Simulation summary

Within r2SCAN with spin–orbit coupling + Boltzmann transport with a constant mean free path, yttrium osmium boride (YOsB₄) in Pbam, #55 (crystal structure from r2SCAN, cell edges c, a, b in order of increasing length) (remark: the same calculation in r2SCAN missed its lab check) is found to have a Hall carrier density at 295 K from the absolute value of the average Hall coefficient of 0.710 ×10²² cm⁻³ and a Hall mobility at 295 K normalized to a 1 nm mean free path of 2.77 cm² V⁻¹ s⁻¹.
Td-niobium iridium tetratelluride (structure optimized with r2SCAN, axes chosen so that c > b > a) was studied in r2SCAN + Boltzmann transport with a constant mean free path (remark: this method missed its lab check; without dispersion, so weakly bound layers or chains may lie too far apart; its Fermi surface is small, so slight doping could change this greatly; the bands' parts of the mean Hall coefficient nearly cancel, so unequal scattering could change even its sign; so anisotropic that a polycrystal's value can lie far from the mean), where its Hall carrier density at 295 K from the absolute value of the average Hall coefficient equals 0.222 ×10²² cm⁻³ and its Hall mobility at 295 K normalized to a 1 nm mean free path equals 1.67 cm² V⁻¹ s⁻¹.
BaCu intermetallic in P6₃/mmc, #194 (r2SCAN-relaxed structure) was studied in HSE06 + Boltzmann transport with a constant mean free path (remark: the same calculation in r2SCAN missed its lab check; without dispersion, so weakly bound layers or chains may lie too far apart), where its Hall carrier density at 295 K from the absolute value of the average Hall coefficient equals 1.73 ×10²² cm⁻³ and its Hall mobility at 295 K normalized to a 1 nm mean free path equals 1.07 cm² V⁻¹ s⁻¹.
Within HSE06 + Boltzmann transport with a constant mean free path, C15 LaOs2 in Fd-3m (r2SCAN structure) (remark: the same calculation in r2SCAN missed its lab check) is found to have a Hall carrier density at 295 K from the absolute value of the average Hall coefficient of 2.81 ×10²² cm⁻³ and a Hall mobility at 295 K normalized to a 1 nm mean free path of 1.90 cm² V⁻¹ s⁻¹.
Cs₅Cd₂Tl₁₁ intermetallic in Amm2, #38 (r2SCAN cell and atomic positions, with b > c > a) was studied in LAK + Boltzmann transport with a constant mean free path (remark: the same calculation in r2SCAN missed its lab check; so anisotropic that a polycrystal's value can lie far from the mean), where its Hall carrier density at 295 K from the absolute value of the average Hall coefficient equals 0.134 ×10²² cm⁻³ and its Hall mobility at 295 K normalized to a 1 nm mean free path equals 7.40 cm² V⁻¹ s⁻¹.
Lu2Cu2In in P4/mbm (r2SCAN structure) was studied in LAK + Boltzmann transport with a constant mean free path (remark: the same calculation in r2SCAN missed its lab check; so anisotropic that a polycrystal's value can lie far from the mean), where its Hall carrier density at 295 K from the absolute value of the average Hall coefficient equals 3.77 ×10²² cm⁻³ and its Hall mobility at 295 K normalized to a 1 nm mean free path equals 1.33 cm² V⁻¹ s⁻¹.
B2 LaMg in Pm-3m (r2SCAN structure) was studied in r2SCAN with spin–orbit coupling + Boltzmann transport with a constant mean free path (remark: the same calculation in r2SCAN missed its lab check), where its Hall carrier density at 295 K from the absolute value of the average Hall coefficient equals 5.29 ×10²² cm⁻³ and its Hall mobility at 295 K normalized to a 1 nm mean free path equals 0.731 cm² V⁻¹ s⁻¹.
Within PBEsol + Boltzmann transport with a constant mean free path, LuPb3 in Pm-3m (r2SCAN structure) (remark: the same calculation in r2SCAN missed its lab check) is found to have a Hall carrier density at 295 K from the absolute value of the average Hall coefficient of 2.02 ×10²² cm⁻³ and a Hall mobility at 295 K normalized to a 1 nm mean free path of 3.08 cm² V⁻¹ s⁻¹.
Within HSE06 + Boltzmann transport with a constant mean free path, antifluorite diiridium phosphide (r2SCAN-relaxed structure) (remark: the same calculation in r2SCAN missed its lab check; the lattice has imaginary phonons at 295 K in one or more functionals) is found to have a Hall carrier density at 295 K from the absolute value of the average Hall coefficient of 2.74 ×10²² cm⁻³ and a Hall mobility at 295 K normalized to a 1 nm mean free path of 2.45 cm² V⁻¹ s⁻¹.
CaNiIn₄ intermetallic in Cmcm, #63 (r2SCAN cell and atomic positions, with b > c > a) was studied in HSE06 + Boltzmann transport with a constant mean free path (remark: the same calculation in r2SCAN missed its lab check), where its Hall carrier density at 295 K from the absolute value of the average Hall coefficient equals 2.96 ×10²² cm⁻³ and its Hall mobility at 295 K normalized to a 1 nm mean free path equals 1.32 cm² V⁻¹ s⁻¹.
Li3Pd in Fm-3m (r2SCAN structure) was studied in r2SCAN + Boltzmann transport with a constant mean free path (remark: this method missed its lab check), where its Hall carrier density at 295 K from the absolute value of the average Hall coefficient equals 2.33 ×10²² cm⁻³ and its Hall mobility at 295 K normalized to a 1 nm mean free path equals 2.05 cm² V⁻¹ s⁻¹.
LaMg2Ni in Cmcm (r2SCAN structure, axes a < c < b) was studied in LAK + Boltzmann transport with a constant mean free path (remark: the same calculation in r2SCAN missed its lab check; so anisotropic that a polycrystal's value can lie far from the mean), where its Hall carrier density at 295 K from the absolute value of the average Hall coefficient equals 1.67 ×10²² cm⁻³ and its Hall mobility at 295 K normalized to a 1 nm mean free path equals 1.82 cm² V⁻¹ s⁻¹.
LiPd intermetallic in P6̄m2, #187 (r2SCAN-relaxed structure) was studied in r2SCAN with spin–orbit coupling + Boltzmann transport with a constant mean free path (remark: the same calculation in r2SCAN missed its lab check; so anisotropic that a polycrystal's value can lie far from the mean), where its Hall carrier density at 295 K from the absolute value of the average Hall coefficient equals 3.55 ×10²² cm⁻³ and its Hall mobility at 295 K normalized to a 1 nm mean free path equals 1.47 cm² V⁻¹ s⁻¹.
Within LAK + Boltzmann transport with a constant mean free path, yttrium dodecaboride in Fm3̄m, #225 (r2SCAN-relaxed structure) (remark: the same calculation in r2SCAN missed its lab check) is found to have a Hall carrier density at 295 K from the absolute value of the average Hall coefficient of 1.32 ×10²² cm⁻³ and a Hall mobility at 295 K normalized to a 1 nm mean free path of 2.54 cm² V⁻¹ s⁻¹.
barium chromium nitride (Ba₃CrN₃) in P6₃/m, #176 (r2SCAN-relaxed structure) was studied in LAK + Boltzmann transport with a constant mean free path (remark: the same calculation in r2SCAN missed its lab check; the structure isn't fully relaxed; so anisotropic that a polycrystal's value can lie far from the mean; numerically unsure, as it hardly conducts in one direction), where its Hall carrier density at 295 K from the absolute value of the average Hall coefficient equals 0.0355 ×10²² cm⁻³.
Within HSE06 + Boltzmann transport with a constant mean free path, TiNi2Cu in Pmmn (r2SCAN structure, axes a < c < b) (remark: the same calculation in r2SCAN missed its lab check; so anisotropic that a polycrystal's value can lie far from the mean) is found to have a Hall carrier density at 295 K from the absolute value of the average Hall coefficient of 6.95 ×10²² cm⁻³ and a Hall mobility at 295 K normalized to a 1 nm mean free path of 0.753 cm² V⁻¹ s⁻¹.
Sc₄BCl₆ in Pbam, #55 (crystal structure from r2SCAN, cell edges c, a, b in order of increasing length) was studied in r2SCAN + Boltzmann transport with a constant mean free path (remark: this method missed its lab check; so anisotropic that a polycrystal's value can lie far from the mean), where its Hall carrier density at 295 K from the absolute value of the average Hall coefficient equals 0.138 ×10²² cm⁻³.
BaPt₂Cd₄ intermetallic in P4₂/mnm, #136 (r2SCAN-relaxed structure) was studied in PBEsol + Boltzmann transport with a constant mean free path (remark: the same calculation in r2SCAN missed its lab check), where its Hall carrier density at 295 K from the absolute value of the average Hall coefficient equals 9.27 ×10²² cm⁻³ and its Hall mobility at 295 K normalized to a 1 nm mean free path equals 0.388 cm² V⁻¹ s⁻¹.
Within r2SCAN with spin–orbit coupling + Boltzmann transport with a constant mean free path, scandium ruthenium silicide (Sc₂RuSi₂) in C2/m, #12 (crystal structure from r²SCAN, cell edges b, c, a in order of increasing length) (remark: the same calculation in r2SCAN missed its lab check; so anisotropic that a polycrystal's value can lie far from the mean) is found to have a Hall carrier density at 295 K from the absolute value of the average Hall coefficient of 3.34 ×10²² cm⁻³ and a Hall mobility at 295 K normalized to a 1 nm mean free path of 0.634 cm² V⁻¹ s⁻¹.
niobium trisulfide-HP (r2SCAN cell and atomic positions, with c > a > b) was studied in r2SCAN with spin–orbit coupling + Boltzmann transport with a constant mean free path (remark: the same calculation in r2SCAN missed its lab check; without dispersion, so weakly bound layers or chains may lie too far apart; so anisotropic that a polycrystal's value can lie far from the mean; numerically unsure, as it hardly conducts in one direction), where its Hall carrier density at 295 K from the absolute value of the average Hall coefficient equals 0.252 ×10²² cm⁻³.
Within HSE06 + Boltzmann transport with a constant mean free path, ZrCd intermetallic in P4/nmm, #129 (r2SCAN-relaxed structure) (remark: the same calculation in r2SCAN missed its lab check) is found to have a Hall carrier density at 295 K from the absolute value of the average Hall coefficient of 2.36 ×10²² cm⁻³ and a Hall mobility at 295 K normalized to a 1 nm mean free path of 1.94 cm² V⁻¹ s⁻¹.
Within HSE06 + Boltzmann transport with a constant mean free path, LuAuIn intermetallic in P6̄2m, #189 (r2SCAN-relaxed structure) (remark: the same calculation in r2SCAN missed its lab check; so anisotropic that a polycrystal's value can lie far from the mean) is found to have a Hall carrier density at 295 K from the absolute value of the average Hall coefficient of 0.304 ×10²² cm⁻³ and a Hall mobility at 295 K normalized to a 1 nm mean free path of 8.41 cm² V⁻¹ s⁻¹.
scandium platinum silicide (ScPtSi) in Pnma, #62 (r2SCAN cell and atomic positions, with c > a > b) was studied in LAK + Boltzmann transport with a constant mean free path (remark: the same calculation in r2SCAN missed its lab check; so anisotropic that a polycrystal's value can lie far from the mean), where its Hall carrier density at 295 K from the absolute value of the average Hall coefficient equals 1.98 ×10²² cm⁻³ and its Hall mobility at 295 K normalized to a 1 nm mean free path equals 1.75 cm² V⁻¹ s⁻¹.
Within LAK + Boltzmann transport with a constant mean free path, strontium lead germanide (Sr₂PbGe₂) in Cmmm, #65 (r2SCAN cell and atomic positions, with b > c > a) (remark: the same calculation in r2SCAN missed its lab check) is found to have a Hall carrier density at 295 K from the absolute value of the average Hall coefficient of 1.51 ×10²² cm⁻³ and a Hall mobility at 295 K normalized to a 1 nm mean free path of 1.77 cm² V⁻¹ s⁻¹.
Within HSE06 + Boltzmann transport with a constant mean free path, alpha-PdBi2 in C2/m (r2SCAN structure, axes b < c < a) (remark: the same calculation in r2SCAN missed its lab check) is found to have a Hall carrier density at 295 K from the absolute value of the average Hall coefficient of 3.18 ×10²² cm⁻³ and a Hall mobility at 295 K normalized to a 1 nm mean free path of 1.13 cm² V⁻¹ s⁻¹.
Within HSE06 + Boltzmann transport with a constant mean free path, CuBe intermetallic in Pm3̄m, #221 (r2SCAN-relaxed structure) (remark: the same calculation in r2SCAN missed its lab check) is found to have a Hall carrier density at 295 K from the absolute value of the average Hall coefficient of 13.8 ×10²² cm⁻³ and a Hall mobility at 295 K normalized to a 1 nm mean free path of 0.713 cm² V⁻¹ s⁻¹.
Within LAK + Boltzmann transport with a constant mean free path, HfCuGe2 in P4/nmm (r2SCAN structure) (remark: the same calculation in r2SCAN missed its lab check) is found to have a Hall carrier density at 295 K from the absolute value of the average Hall coefficient of 1.36 ×10²² cm⁻³ and a Hall mobility at 295 K normalized to a 1 nm mean free path of 3.33 cm² V⁻¹ s⁻¹.
Within r2SCAN with spin–orbit coupling + Boltzmann transport with a constant mean free path, CaPtIn intermetallic in Pnma, #62 (r2SCAN cell and atomic positions, with c > a > b) (remark: the same calculation in r2SCAN missed its lab check; so anisotropic that a polycrystal's value can lie far from the mean) is found to have a Hall carrier density at 295 K from the absolute value of the average Hall coefficient of 4.67 ×10²² cm⁻³ and a Hall mobility at 295 K normalized to a 1 nm mean free path of 0.721 cm² V⁻¹ s⁻¹.
Within PBEsol + Boltzmann transport with a constant mean free path, scandium rhodium carbide (Sc₃RhC₄) in C2/m, #12 (crystal structure from r2SCAN, cell edges c, a, b in order of increasing length) (remark: the same calculation in r2SCAN missed its lab check; so anisotropic that a polycrystal's value can lie far from the mean) is found to have a Hall carrier density at 295 K from the absolute value of the average Hall coefficient of 0.794 ×10²² cm⁻³ and a Hall mobility at 295 K normalized to a 1 nm mean free path of 2.06 cm² V⁻¹ s⁻¹.
NiAs-type SnIr in P6₃/mmc, #194 (r2SCAN-relaxed structure) was studied in HSE06 + Boltzmann transport with a constant mean free path (remark: the same calculation in r2SCAN missed its lab check), where its Hall carrier density at 295 K from the absolute value of the average Hall coefficient equals 9.94 ×10²² cm⁻³ and its Hall mobility at 295 K normalized to a 1 nm mean free path equals 0.552 cm² V⁻¹ s⁻¹.
Within r2SCAN with spin–orbit coupling + Boltzmann transport with a constant mean free path, AuGa in Pnma (r2SCAN structure, axes b < a < c) (remark: the same calculation in r2SCAN missed its lab check; so anisotropic that a polycrystal's value can lie far from the mean) is found to have a Hall carrier density at 295 K from the absolute value of the average Hall coefficient of 17.7 ×10²² cm⁻³ and a Hall mobility at 295 K normalized to a 1 nm mean free path of 0.258 cm² V⁻¹ s⁻¹.
calcium zinc silicide (CaZn₂Si₂) in I4/mmm, #139 (r2SCAN-relaxed structure) was studied in HSE06 + Boltzmann transport with a constant mean free path (remark: the same calculation in r2SCAN missed its lab check), where its Hall carrier density at 295 K from the absolute value of the average Hall coefficient equals 3.95 ×10²² cm⁻³ and its Hall mobility at 295 K normalized to a 1 nm mean free path equals 0.588 cm² V⁻¹ s⁻¹.